Computed values

Task: estimate the r2SCAN+rVV10 result for the reaction Si3H8(g) → Si3H7* + H* (dissociative adsorption) at two bonded surface atoms (bare Si and bare Si) on otherwise hydrogen-terminated Si(110) surface (in-plane supercell area of 1.25 nm²) (remark: this method missed its lab check on barriers).
Answer: intrinsic activation energy (adsorbed state to transition state) 0.40 eV, ΔE‡ relative to separated reactants -0.24 eV, reverse activation barrier E<sub>a</sub>,r 2.28 eV and effective barrier (largest climb from any state to a later one along the reaction path) 0.40 eV

Task: estimate the HSE06-D3(BJ)//r2SCAN+rVV10 result for the reaction PH2(tBu) → C4H10P* + H* (by P-H scission, with the H going to the surface's O, opening one of the surface's Si-O bonds; PH2(tBu) = (tert-butyl)phosphine) on amorphous SiO2 with 4.1 OH per nm² (1.45 nm² cell) (remark: r2SCAN+rVV10 missed its lab check on barriers; a lower path may exist; one patch of a glass that a learned potential made; the slab has a lower form).
Answer: barrier height measured from the adsorbed state 2.55 eV and apparent barrier (transition state vs. separated reactants) 1.57 eV